{"compound": "calcium lead tin oxide CaPbSn₂O₆", "space_group": "P4mm, #99", "method": "SevenNet-l3i5 (machine-learned potential)", "volume [A^3/atom]": 14.0}
{"compound": "scandium indium aluminum nitride Sc₃In₃AlN₇", "space_group": "Cm, #8", "system": "+1% equibiaxial strain in (001)", "method": "r²SCAN", "volume [A^3/atom]": 11.7}